{"compound": "Mo₂CoNi", "space_group": "Pmm2, no. 25", "method": "PET-OMat-S (machine-learned potential)", "formation energy from the elements [eV/atom]": 0.00}
{"compound": "Mg₄NiPdAl₂", "space_group": "P3̄m1, no. 164", "system": "2 + 2 superlattice", "method": "PBEsol", "volume per atom [Å^3/atom]": 17.2}
{"compound": "wurtzite-derived Zn₂SbN₃", "method": "PBEsol", "volume per atom [Å^3/atom]": 12.9}
{"compound": "SmCoGe", "space_group": "P4/nmm, no. 129", "method": "PBEsol", "theoretical density [g/cm3]": 8.464, "mean nearest-neighbour distance [Å]": 2.573, "lattice parameter a [Å]": 3.975, "cell length c [Å]": 7.001, "average distance between Ge and its 4 nearest neighbours [Å]": 2.358}
{"compound": "TaNbS₄", "space_group": "P6̄m2, no. 187", "system": "1 + 1 superlattice", "method": "HISS", "density of electronic states g(E) within roughly 0.4 eV on either side of the Fermi level [states/eV per atom]": 0.564}
{"compound": "Fe₄InGa", "space_group": "P3̄m1, no. 164", "system": "2 + 2 superlattice", "method": "PBEsol", "theoretical density [g/cm3]": 8.715, "mean nearest-neighbour distance [Å]": 2.489, "lattice parameter a [Å]": 4.111, "cell length c [Å]": 10.62, "average distance between In and its 14 nearest neighbours [Å]": 2.764, "average distance between Ga and its 14 nearest neighbours [Å]": 2.681}
{"compound": "HfZrCuAgSn₄", "space_group": "Pm, no. 6", "system": "2 + 2 superlattice", "method": "PET-OMat-S (machine-learned potential)", "VRH shear modulus G [GPa]": 39.61, "Young's modulus (Voigt–Reuss–Hill average) [GPa]": 103.3, "ν_VRH": 0.304, "polycrystalline longitudinal sound velocity [km/s]": 3.946, "S-wave velocity of the polycrystalline material [km/s]": 2.093, "Debye temperature from elastic wave velocities [K]": 252.3}
{"compound": "K₆OSeS", "space_group": "P3m1, no. 156", "system": "1 + 1 superlattice", "method": "MACE-MPA-0 (machine-learned potential)", "Debye temperature from elastic wave velocities [K]": 249.0}